Computed values

* β-gallium(III) oxide (space group C2/m, monoclinic), point defect C_O, charge +3, spin 1/2, on the O site with 3 Ga at a mean 1.91 Å, about C1 symmetry, nucleus: Ga with 4 O at 1.79 to 1.95 Å, 2.59 Å from the atom with the most spin: HSE (remark: this charge is never the stable one; the isotropic part lacks core polarization) ⁶⁹Ga isotropic hyperfine coupling 96.4 MHz, ⁶⁹Ga anisotropic hyperfine parameter b (A∥ = a + 2b) 5.96 MHz
* wurtzite gallium(III) nitride, Al_Ga–N_i pair, charge +1, spin 1, about Cs symmetry, nucleus: Ga with 4 N at 1.92 to 1.95 Å, 5.44 Å from the atom with the most spin, mean of 2 alike: PBEsol on HSE06 geometries (remark: the isotropic part lacks core polarization) ⁶⁹Ga isotropic hyperfine coupling 10.4 MHz, ⁶⁹Ga anisotropic hyperfine parameter b (A∥ = a + 2b) 1.18 MHz